First-principles data

crystal	space group	system	theory	remark	ionization energy [eV]
ordered Mg0.2Cd0.8S	I-4m2	(100) surface, slab thickness = 4.1 Å	DFT (r2SCAN)	-	6.27
ordered Cd0.5Hg0.5Te	P3m1	(11-20) surface, slab thickness = 9.2 Å	HSE03	-	5.58
Cs2Ga2As2O	C2/m	(110) surface, 7.6 Å film	hybrid DFT (HSE06)	-	3.26
EuKO3Pd	C2/m	(100) surface, slab thickness = 6.3 Å	hybrid DFT (HSE06)	-	4.00
Cs3Cl2Br	P-3m1	(10-10) surface, 12.8 Å film	PBEsol+D3(BJ)	-	4.77
Ga3AlN2P2	R3m	(11-20) surface, 5.3 Å film	hybrid DFT (HSE06)	-	5.75
half-Heusler VRuSb	F-43m	(110) surface, 8.4 Å film	DFT (r2SCAN)	-	4.39
BeCN2	I-42d	(110) surface, 10.9 Å film	hybrid DFT (HSE06)	-	7.38
Al2GaN3	Cc	(010) surface, slab thickness = 14.1 Å	DFT (PBEsol)	-	5.83
AuRbTe3U	Cmcm	(110) surface, slab thickness = 4.2 Å	HISS	doubtful: this k-mesh is coarse for a metal	5.01
HfO6PbSr2	P2_1/c	(010) surface, slab thickness = 11.8 Å	HISS	-	7.56
Cu2GeSeTe2	Imm2	(100) surface, slab thickness = 4.2 Å	vdW-DF-C09	-	4.72